DFT results

[r2SCAN+D4] AgCN4H4 (space group No. 2), neutral antisite N on the Ag sublattice, 40-atom cell (remark: doubtful: differences from other cells or methods may come from unequal k-meshes, smearings or other settings): largest spin moment on one atom = 0.812 μB
[r2SCAN] CoPd2Ge5Sb3 (space group No. 1): theoretical band gap = 0.00 eV
[HSE06+D3] In4SeS3 (space group No. 1) (remark: doubtful: it relaxed to a cell whose proportions differ from the given one's by over 8%): volume = 26.0 Å³ per atom
[r2SCAN] Ta3Sn (space group Pm-3n), Ru substituting for Sn, 1 in 8: lattice constant a = 5.274 Å, mean distance from the doped site to its 12 nearest neighbours = 2.895 Å, change in volume per atom = -1.082 %
[r2SCAN] Ba-Sn-Bi compound Ba2SnBi2 (space group No. 71), (001) surface plane, 10.2 Å film: work function = 1.39 eV
[SOGGA] V-Cr compound V11Cr (space group No. 65), (010) surface plane, 18.8 Å film: theoretical band gap = 0.00 eV
[r2SCAN] Y-Nb-Pd compound YNb2Pd9 (space group No. 139), Co replacing Pd (site 1 of 4), 1 in 18: substitution energy = 1.83 eV
[r2SCAN] In4GaTe4Se (space group No. 44), neutral vacant Te site (site 1 of 4), 30-atom cell: mean outward shift of the defect site's first shell of neighbours = -0.296 Å, largest shift of a host atom = 0.770 Å
[r2SCAN] La-Sn compound LaSn, (001) film, about 13 Å thick, with Ba for the outermost La: theoretical band gap = 0.00 eV
[PBEsol] barium gallium germanide (BaGa2Ge2) (space group No. 139), (100) surface plane, 8.9 Å film: surface energy = 0.60 J/m²
[OFR2] Hf3SnSe6Te2 (space group Cm) (remark: doubtful: it includes the strain energy of another functional's geometry): formation energy = -1.04 eV per atom
[SevenNet-0 (machine-learned potential)] Pt3O4 (space group Pm-3n): formation energy = -0.45 eV per atom [experimental value: Pt3O4 (cubic): formation enthalpy = -163 kJ/mol]